Calculated properties

r²SCAN+rVV10 predicts that N2O/H/Si0.5Ge0.5(100)-(2×1) with 1 ML H, i.e. one H per surface dimer atom (coverage 0.82 per nm², intact) (remark: one random arrangement of the alloy; at best metastable, as a reacted form is lower in r2SCAN+rVV10) has a shortest nonbonded distance from adsorbate O to surface Ge of 3.47 Å, a largest change in N-O bond length on adsorption of 0.002 Å and a largest change in N-N bond length on adsorption of -0.001 Å.